{"formula": "Mo₃S₃I", "sg": "No. 148", "xc": "r2SCAN+SOC", "mean density of states in a window of roughly ±0.4 eV centred on EF [states/eV per atom]": 0.565}
{"formula": "V₂AlC MAX phase", "sg": "No. 194", "case": "Ag-for-Al substitution (Ag_Al), 1 out of 8", "xc": "OFR2", "mean density of states in a window of roughly ±0.4 eV centred on EF [states/eV per atom]": 0.594}
{"formula": "TaNb₅As₂P₄", "sg": "No. 8", "case": "neutral As vacancy (VAs) (site 2 of 2), 36-atom supercell", "xc": "r2SCAN+SOC", "mean density of states in a window of roughly ±0.4 eV centred on EF [states/eV per atom]": 0.334}
{"formula": "Ni₃B", "sg": "No. 121", "xc": "DFT-HSE06", "mean density of states in a window of roughly ±0.4 eV centred on EF [states/eV per atom]": 0.454}
{"formula": "3R-TaSe₂", "sg": "No. 160", "case": "Bi-for-Ta substitution (BiTa), 25% Bi doping", "xc": "r2SCAN+D3(BJ)", "mean density of states in a window of roughly ±0.4 eV centred on EF [states/eV per atom]": 0.303}
{"formula": "ScNi8P2", "sg": "C2/m", "xc": "vdW-DF-cx", "mean density of states in a window of roughly ±0.4 eV centred on EF [states/eV per atom]": 0.836}
{"formula": "Ru2Sn3Pb", "sg": "Fmm2", "xc": "BLYP", "mean density of states in a window of roughly ±0.4 eV centred on EF [states/eV per atom]": 0.876, "RuSn₂–RuPb₂ mixing energy (I4/mcm endmembers as reference) [meV per atom]": 11.09}
{"formula": "InTe", "sg": "Fm-3m", "case": "I substituting for Te, 1 in 16", "xc": "DFT-HSE06", "mean density of states in a window of roughly ±0.4 eV centred on EF [states/eV per atom]": 0.401}
{"formula": "TiMo3N4", "sg": "P63/mmc", "case": "S substituting for N (next to 6 Mo), 1 in 16", "xc": "DFT-PBEsol", "mean density of states in a window of roughly ±0.4 eV centred on EF [states/eV per atom]": 0.482}
{"formula": "TaFePt₁₄", "sg": "No. 123", "xc": "DFT-PBEsol", "mean density of states in a window of roughly ±0.4 eV centred on EF [states/eV per atom]": 1.042, "degree of spin polarisation around EF [%]": -2.50, "max. atomic spin moment ms [μ_B]": 3.273}
{"formula": "ZrV₄W", "sg": "No. 216", "case": "neutral W vacancy (Vac_W), 24-atom supercell", "xc": "DFT-HSE06", "mean density of states in a window of roughly ±0.4 eV centred on EF [states/eV per atom]": 0.720}
{"formula": "Pd₃S₄", "sg": "No. 227", "case": "Cl-for-S substitution (ClS), 1 out of 32", "xc": "OFR2", "mean density of states in a window of roughly ±0.4 eV centred on EF [states/eV per atom]": 0.470}